According to HSE06, neutral interstitial In in In4Al3PAs6 (R3m) (42-site supercell, all Δμ = 0 relative to the elemental phases) (remark: doubtful: it includes the strain energy of another functional's geometry) has an E_f of 3.68 eV.